Simulation summary

Q: What does r²SCAN+D3(BJ) give for a neutral Ge interstitial (Ge_{i}) in ordered Ge0.75Si0.25C [P-6m2] (32 atoms per supercell, pure elements as reference)?
A: The formation energy is 1.5 eV.

Q: What does GGA-PBEsol give for neutral antisite Al on the Sb sublattice (Al_{Sb}) (site 3 of 3) in Ga6AlAsSb6 [Imm2] (28 atoms per supercell, pure elements as reference) (remark: doubtful)?
A: The formation energy is 1.7 eV.